DFT-r2SCAN predicts that Ta3Ag (Cmmm) has a mean Bader charge on tantalum atoms of 0.19 e and a mean Bader charge on silver atoms of -0.56 e.
DFT-r2SCAN predicts that Pd₂SbTe (P6̄m2) has a mean Bader charge on palladium atoms of -0.26 e, a mean Bader charge on antimony atoms of 0.50 e and a mean Bader charge on tellurium atoms of 0.02 e.
DFT-r2SCAN predicts that Rb₃Ta₃O₆(BO₃)₂ (P6̄2m) has a mean Bader charge on rubidium atoms of 0.86 e, a mean Bader charge on tantalum atoms of 3.08 e, a mean Bader charge on boron atoms of 2.41 e and a mean Bader charge on oxygen atoms of -1.39 e.
DFT-r2SCAN gives Ti₆CSb₂ (I4/mmm) a mean Bader charge on titanium atoms of 0.93 e, a mean Bader charge on carbon atoms of -2.19 e and a mean Bader charge on antimony atoms of -1.68 e.
r²SCAN+rVV10 predicts that BaFeC (P4/nmm) has a mean Bader charge on barium atoms of 0.73 e, a mean Bader charge on iron atoms of 0.67 e and a mean Bader charge on carbon atoms of -1.40 e.
DFT-r2SCAN gives CuZn₂GaSe₄ (R3m) a mean Bader charge on copper atoms of 0.42 e, a mean Bader charge on zinc atoms of 0.82 e, a mean Bader charge on gallium atoms of 0.95 e and a mean Bader charge on selenium atoms of -0.75 e.
DFT-r2SCAN predicts that La₂Ni₄SbP₃ (P4̄m2) has a mean Bader charge on lanthanum atoms of 1.55 e, a mean Bader charge on nickel atoms of -0.14 e, a mean Bader charge on antimony atoms of 0.04 e and a mean Bader charge on phosphorus atoms of -0.85 e.
DFT-r2SCAN gives Sc₆BiAs₂Te₃ (C2/m) a mean Bader charge on scandium atoms of 1.59 e, a mean Bader charge on bismuth atoms of -1.54 e, a mean Bader charge on arsenic atoms of -1.95 e and a mean Bader charge on tellurium atoms of -1.36 e.
DFT-r2SCAN predicts that Ba₂LaVO₆ (Fm3̄m) has a mean Bader charge on barium atoms of 1.59 e, a mean Bader charge on lanthanum atoms of 2.05 e, a mean Bader charge on vanadium atoms of 2.41 e and a mean Bader charge on oxygen atoms of -1.27 e.
DFT-r2SCAN predicts that Tb6Mn23 (Fm-3m) has a mean Bader charge on terbium atoms of 1.23 e and a mean Bader charge on manganese atoms of -0.31 e.
DFT-r2SCAN gives K₂Sn(BO₃)₂ (R3̄m) a mean Bader charge on potassium atoms of 0.86 e, a mean Bader charge on tin atoms of 2.71 e, a mean Bader charge on boron atoms of 2.42 e and a mean Bader charge on oxygen atoms of -1.54 e.
r²SCAN+rVV10 predicts that Cs₂HgSb₄S₈ (P1̄) has a mean Bader charge on cesium atoms of 0.84 e, a mean Bader charge on mercury atoms of 0.53 e, a mean Bader charge on antimony atoms of 1.19 e and a mean Bader charge on sulfur atoms of -0.87 e.